{"compound": "rhombohedral lanthanum yttrium oxide", "space_group": "R3c", "method": "r2SCAN, for one domain at 0 K", "absolute value of the piezoelectric charge constant d33 along the c axis [pC/N]": 9.8}
{"compound": "monoclinic VCa5O6", "space_group": "C2/m", "method": "HSE06", "phonon mean free path at 50% cumulative lattice thermal conductivity at 300 K (BTE, HSE06) [nm]": 63.1, "four-phonon scattering rate normalized to the total rate for heat-carrying phonons at 300 K (BTE at the HSE06 level) [%]": 7.2}
{"compound": "rhombohedral Ta4C2N(10-14)", "space_group": "R-3m", "method": "r2SCAN", "E_vac − EF [eV]": 3.52}
{"compound": "ZnGa4As4S", "space_group": "R3m", "method": "r2SCAN", "low-frequency dielectric constant": 12.6}
{"compound": "orthorhombic Sn2Y(041)", "space_group": "Cmcm", "method": "r2SCAN", "E_surf [J m-2]": 0.93}
{"compound": "rhombohedral Co8TaTi3(10-17)", "space_group": "R3m", "method": "r2SCAN", "E_surf [J m-2]": 2.62}
{"compound": "C40 TaSi2", "space_group": "P6422", "system": "(0001) surface", "method": "r2SCAN+rVV10", "E_surf [J m-2]": 2.77}
{"compound": "beta-silver aluminate", "method": "HSE06, of the electrons alone, at long wavelengths", "birefringence": 0.015, "refractive index n": 1.876}